Computed values

r2SCAN + transition-state theory with a kT/h prefactor run on regular Si-N bond near the interface of Si3N4 on the polar faces of GaN, 1.1 Å into the amorphous Si3N4 from interface 2, the N face, (000-1), of GaN against Si3N4, total charge 0, reaction: Si-N + H2 → Si-H + H-N (remark: one path at one site in one model; the bonds that change differ from those named; not checked against measurements) finished: log10(k_forward [s⁻¹]), ZPE included, at 125 °C = -17.9, log10(k_forward [s⁻¹]), ZPE included, at 400 °C = -5.1, log10 kr (s⁻¹, ZPE-corrected, T = 125 °C) = -14.3, log10 kr (s⁻¹, ZPE-corrected, T = 400 °C) = -2.9
HSE06 + transition-state theory with a kT/h prefactor run on a Si dangling bond (backed by three Si) near the interface of SiO2 on Si0.75Ge0.25(001) strained to Si, 0.8 Å into the Si0.75Ge0.25 from interface 2, total charge 0, reaction: Si-H + HF → Si-F + H2 (remark: one path at one site in one model; not checked against measurements) finished: log10(k_forward [s⁻¹]), ZPE included, at 125 °C = -4.7, log10(k_forward [s⁻¹]), ZPE included, at 400 °C = 2.7, log10 kr (s⁻¹, ZPE-corrected, T = 125 °C) = -9.3, log10 kr (s⁻¹, ZPE-corrected, T = 400 °C) = 0.0
HSE06 + transition-state theory with a kT/h prefactor run on regular O atom near the interface of SiO2 on the polar faces of 4H-SiC, 0.9 Å into the amorphous SiO2 from interface 1, the Si face, (0001), of 4H-SiC against SiO2, total charge +1, reaction: H in a bond of the channel → H on the interface's O (remark: one path at one site in one model; not checked against measurements) finished: log10(k_forward [s⁻¹]), ZPE included, at 125 °C = 6.9, log10(k_forward [s⁻¹]), ZPE included, at 400 °C = 9.6, log10 kr (s⁻¹, ZPE-corrected, T = 125 °C) = -5.3, log10 kr (s⁻¹, ZPE-corrected, T = 400 °C) = 2.4
r2SCAN + transition-state theory with a kT/h prefactor run on silicon dangling bond with two Si neighbors and one O neighbor, near the interface between Si(001) and SiO2, 1.2 Å into the Si from interface 1, total charge 0, reaction: Si-H → bare Si + H in a nearby bond (remark: one path at one site in one model; the same calculation in HSE06 missed its lab check) finished: log10(k_forward [s⁻¹]), ZPE included, at 125 °C = -22.4, log10(k_forward [s⁻¹]), ZPE included, at 400 °C = -7.8, log10 kr (s⁻¹, ZPE-corrected, T = 125 °C) = 6.9, log10 kr (s⁻¹, ZPE-corrected, T = 400 °C) = 9.6
HISS + transition-state theory with a kT/h prefactor run on O vacancy in the vicinity of the a-InGaZnO4/a-SiO2 interface (model no. 2), 0.4 Å into the amorphous SiO2 from interface 1, total charge +2, reaction: H in the O vacancy + H on a nearby anion → the vacancy + H2 (remark: one path at one site in one model; not checked against measurements) finished: log10(k_forward [s⁻¹]), ZPE included, at 125 °C = -9.7, log10(k_forward [s⁻¹]), ZPE included, at 400 °C = -0.2
HISS + transition-state theory with a kT/h prefactor run on Si dangling bond back-bonded to three Si atoms near the HfSiO4/Si(001) interface, 0.6 Å into the Si from interface 1, the upper (001) face of Si against HfSiO4, total charge 0, reaction: Si• + HF → Si-F + H (remark: one path at one site in one model; the released atom ends up bonded, not free; more than one step, with one saddle converged; not checked against measurements) finished: log10(k_forward [s⁻¹]), ZPE included, at 125 °C = -1.4, log10(k_forward [s⁻¹]), ZPE included, at 400 °C = 4.7, log10 kr (s⁻¹, ZPE-corrected, T = 125 °C) = 5.7, log10 kr (s⁻¹, ZPE-corrected, T = 400 °C) = 8.9
r2SCAN+rVV10 + transition-state theory with a kT/h prefactor run on near-interface Ge dangling bond with three Ge back-bonds at GeO2/Ge(001) in model 2, 2.3 Å into the Ge from interface 1, total charge 0, reaction: Ge• + H2 → Ge-H + H (remark: one path at one site in one model; the released atom ends up bonded, not free; not checked against measurements) finished: log10(k_forward [s⁻¹]), ZPE included, at 125 °C = 0.3, log10(k_forward [s⁻¹]), ZPE included, at 400 °C = 5.7
RPBE + transition-state theory with a kT/h prefactor run on silicon dangling bond backed by two Si and one Ge near the interface of HfO2/SiO2 on Si0.5Ge0.5(001) biaxially strained to Si, 0.6 Å into the Si0.5Ge0.5 from interface 4, the lower (001) face of Si0.5Ge0.5 against SiO2, total charge 0, reaction: Si• + H2 → Si-H + H (remark: one path at one site in one model; the released atom ends up bonded, not free; the same calculation in HSE06 missed its lab check) finished: log10(k_forward [s⁻¹]), ZPE included, at 125 °C = 1.3, log10(k_forward [s⁻¹]), ZPE included, at 400 °C = 6.3
r2SCAN + transition-state theory with a kT/h prefactor run on Si dangling bond back-bonded to two N and one O near the Si4O5N2/Si(001) interface, 1.9 Å into the amorphous Si4O5N2 from interface 1, total charge 0, reaction: Si• + HF → Si-F + H (remark: one path at one site in one model; the bonds that change differ from those named; the released atom ends up bonded, not free; may include a change elsewhere in the stack; not checked against measurements) finished: log10(k_forward [s⁻¹]), ZPE included, at 125 °C = 2.6, log10(k_forward [s⁻¹]), ZPE included, at 400 °C = 7.1